Task: estimate the HSE06 ΔSCF on r2SCAN+rVV10 geometries result for a surface Si atom (bonded to 3 Si, and to C of the adsorbate; 1.9 Å below the adsorbate-free surface's top heavy atom) beside reacted HfCp2Me2 (split into C11H13ClHf (with Cl from the slab, with no bond to the surface) and CH3 (on Si)) on Cl-terminated Si(100)-(2×1) (one Cl per dimer atom) (adsorbate coverage of 0.85 per nm²) (remark: its lab check passed, but had no case like this; other products may be lower).
Answer: Si 2p3/2 XPS binding energy referred to the vacuum level of the surface before adsorption and calibrated to a single measured peak 105.21 eV and ΔBE(Si 2p3/2) vs. the substrate peak 0.14 eV

Task: estimate the RPBE ΔSCF on r2SCAN+rVV10 geometries result for a surface Si atom (bonded to 3 Co and 3 Si, and to O of the adsorbate; 0.2 Å below the adsorbate-free surface's top heavy atom) beside intact adsorbed CF3COOH on bare CoSi2(111) slab whose topmost trilayer is Si–Co–Si (adsorbate coverage of 0.91 per nm²) (remark: its lab check passed, but had no case like this; at best metastable, as a reacted form is lower).
Answer: Si 2p3/2 binding energy (referenced to the Fermi level, calibrated to one measured line) 99.80 eV and ΔBE(Si 2p3/2) vs. the substrate peak 0.30 eV

Task: estimate the r2SCAN ΔSCF on r2SCAN+rVV10 geometries result for a surface Si atom (bonded to 4 Ni and Si, and to N of the adsorbate; 0.2 Å above the adsorbate-free surface's top heavy atom) beside intact adsorbed SiMe3(NMe2) on bare NiSi(010), in the setting Pnma, whose b is the shortest axis (coverage 0.89 per nm²) (remark: its lab check passed, but had no case like this; the thin slab distorts; the surface is metastable, as it has a lower form).
Answer: Si 2p3/2 binding energy (referenced to the Fermi level, calibrated to one measured line) 99.89 eV, ΔBE(Si 2p3/2) vs. the substrate peak 0.32 eV, initial-state component of the Si 2p3/2 binding energy shift with respect to the substrate line 0.29 eV and core-hole screening contribution to the Si 2p3/2 BE shift relative to the substrate signal 0.03 eV

Task: estimate the PBEsol ΔSCF on r2SCAN+rVV10 geometries result for a Si atom (in H8NSi3; bonded to 3 H and N; one of 2 alike) of reacted trisilylamine (split into H8NSi3 (on Al and O) and H (on Al)) on clean α-Al2O3(0001) slab (adsorbate coverage of 0.73 per nm²) (remark: its lab check passed, but had no case like this; other products may be lower).
Answer: Si 2p3/2 XPS binding energy referred to the vacuum level of the surface before adsorption and calibrated to a single measured peak 105.63 eV

Task: estimate the RPBE ΔSCF on r2SCAN+rVV10 geometries result for a surface Si atom (bonded to Si and 4 Ti, and to Ta of the adsorbate; 0.1 Å below the adsorbate-free surface's top heavy atom; one of 2 alike) beside reacted TaCl5 (split into Cl4Ta (on Si and Ti) and Cl (on Ti)) on clean C54-TiSi2(001) (adsorbate coverage of 0.64 per nm²) (remark: its lab check passed, but had no case like this; the thin slab distorts; the surface is metastable, as it has a lower form; other products may be lower).
Answer: Si 2p3/2 binding energy (referenced to the Fermi level, calibrated to one measured line) 99.16 eV and ΔBE(Si 2p3/2) vs. the substrate peak 0.08 eV

Q: What does PBEsol ΔSCF on r2SCAN+rVV10 geometries give for a surface Si atom (bonded to 3 O, and to Br of the adsorbate; 1.5 Å below the adsorbate-free surface's top heavy atom) beside reacted HfBr4 (split into Br3Hf (on O and Si) and Br (on Si)) on dried a-SiO2 with strained, exposed Si atoms and 1.4 free OH groups per nm² (adsorbate coverage of 0.69 per nm²) (remark: its lab check passed, but had no case like this; one small patch, and a learned potential made the glass; the surface is metastable, as it has a lower form; other products may be lower)?
A: The Si 2p3/2 XPS binding energy referred to the vacuum level of the surface before adsorption and calibrated to a single measured peak is 109.19 eV and the ΔBE(Si 2p3/2) vs. the substrate peak is 0.61 eV.

Task: estimate the r2SCAN ΔSCF on r2SCAN+rVV10 geometries result for a Si atom (in SiH; bonded to H, and to 3 W of the surface) of reacted SiH4 (split into SiH3 (on W) and H (on W)) on bare W(110) slab (adsorbate coverage of 0.88 per nm²) (remark: its lab check passed, but had no case like this; other products may be lower).
Answer: Si 2p3/2 binding energy (referenced to the Fermi level, calibrated to one measured line) 99.73 eV

Q: What does PBEsol ΔSCF on r2SCAN+rVV10 geometries give for a Si atom (bonded to 3 H and N, and to O of the surface) of intact adsorbed SiH3(NMe2) on amorphous InGaZnO4 with 6.9 OH per nm² (coverage 0.86 per nm²) (remark: its lab check passed, but had no case like this; one small patch, and a learned potential made the glass; the surface is metastable, as it has a lower form; partly dissociated, with a bond stretched by over 18%)?
A: The Si 2p3/2 XPS binding energy referred to the vacuum level of the surface before adsorption and calibrated to a single measured peak is 105.66 eV.

Task: estimate the HSE06 ΔSCF on r2SCAN+rVV10 geometries result for a Si atom (bonded to 4 Br) of gaseous silicon tetrabromide (SiBr4) (isolated molecule).
Answer: Si 2p3/2 XPS binding energy on the vacuum scale with single-line experimental calibration 109.74 eV and Si 2p3/2 chemical shift referenced to the silicon atom bonded to 4 H in the free SiH4 molecule 2.64 eV

Task: estimate the r2SCAN ΔSCF on r2SCAN+rVV10 geometries result for a Si atom (in SiH2; bonded to 2 H, and to 2 N of the surface) of the adsorbed product of the step N-H* + N-SiH3* → (N)2SiH2* + H2 (earlier: SiH3(NiPr2) binds at N-H and loses NiPr2 as HNiPr2) on β-Si3N4(0001) with 6.0 NH2 and 6.0 NH per nm² (coverage 0.67 per nm²) (remark: its lab check passed, but had no case like this; the product may have lower forms).
Answer: Si 2p3/2 XPS binding energy referred to the vacuum level of the surface before adsorption and calibrated to a single measured peak 104.69 eV, ΔBE(Si 2p3/2) vs. the substrate peak 0.02 eV, initial-state component of the Si 2p3/2 binding energy shift with respect to the substrate line -0.22 eV and core-hole screening contribution to the Si 2p3/2 BE shift relative to the substrate signal 0.24 eV

Q: What does PBEsol ΔSCF on r2SCAN+rVV10 geometries give for a Si atom (in C6H16NSi; bonded to 2 H and N, and to O of the surface) of reacted SiH3(NiPr2) (split into C6H16NSi (on O) and H (on Mo)) on Mo(110) surface with a 1/2 ML (2×1) oxygen overlayer in threefold sites (adsorbate coverage of 0.89 per nm²) (remark: its lab check passed, but had no case like this; other products may be lower)?
A: The Si 2p3/2 binding energy (referenced to the Fermi level, calibrated to one measured line) is 101.17 eV.

Task: estimate the PBEsol ΔSCF on r2SCAN+rVV10 geometries result for a Si atom (bonded to 2 N and 2 C) of intact adsorbed SiMe2(NMe2)2 on bare NiAl(110) (coverage 1.08 per nm²) (remark: its lab check passed, but had no case like this; the hole is probably overscreened in this small cell).
Answer: Si 2p3/2 binding energy (referenced to the Fermi level, calibrated to one measured line) 102.14 eV

Q: What does HSE06 ΔSCF on r2SCAN+rVV10 geometries give for a surface Si atom (bonded to H and 2 Ge, and to O of the adsorbate; 0.3 Å above the adsorbate-free surface's top heavy atom) beside reacted N2O (split into N2 (with no bond to the surface) and O (on Si)) on Si0.5Ge0.5(100)-(2×1) with the dangling bond of every dimer atom saturated by one H (adsorbate coverage of 0.82 per nm²) (remark: one random arrangement of the alloy; other products may be lower)?
A: The Si 2p3/2 XPS binding energy referred to the vacuum level of the surface before adsorption and calibrated to a single measured peak is 105.06 eV and the ΔBE(Si 2p3/2) vs. the substrate peak is 1.06 eV.

Q: What does RPBE ΔSCF on r2SCAN+rVV10 geometries give for a Si atom (in C3H9Si; bonded to 3 C, and to O of the surface) of the adsorbed product of the step SiMe3(NMe2) → SiMe3* + NMe2* on Ru(0001), with a quarter layer of O in hcp hollows (2×2) (coverage 0.99 per nm²) (remark: its lab check passed, but had no case like this; the product may have lower forms)?
A: The Si 2p3/2 binding energy (referenced to the Fermi level, calibrated to one measured line) is 100.73 eV.

Q: What does PBEsol ΔSCF on r2SCAN+rVV10 geometries give for a Si atom (in Cl3Si; bonded to 3 Cl, and to 2 O of the surface) of reacted SiCl4 (split into Cl3Si (on Hf and O) and Cl (on Hf)) on hydroxylated monoclinic HfO2(-111), with 2.3 terminal OH and 2.3 bridging OH per nm² (coverage 0.76 per nm²) (remark: its lab check passed, but had no case like this; other products may be lower)?
A: The Si 2p3/2 XPS binding energy referred to the vacuum level of the surface before adsorption and calibrated to a single measured peak is 108.26 eV.